First-principles data

compound  symmetry  case  theory  bond length N-Ti (at the defect) [Å]
beta-gallium(III) oxide  C2/m  titanium–nitrogen complex (Ti_{Ga}–N_{O}), charge state 0, occupying a 3-coordinated O site and a 6-coordinated Ga site, Cs point symmetry  HSE06 at r2SCAN's lattice  1.780